Calculated properties

crystal  system  method  shortest bond from adsorbate Al to surface Cu [Å]  shortest bond from adsorbate Al to surface Al [Å]  shortest bond from adsorbate O to surface Al [Å]  longest C-C bond length within the adsorbate [Å]  Al-O bond length within the adsorbate [Å]  C-O bond length within the adsorbate [Å]
Al(dmap) adsorbed on Al-terminated θ-CuAl2(001)  dmap: 1-dimethylamino-2-propoxide  rev-vdW-DF2  2.55  2.62  1.89  1.53  1.89  1.43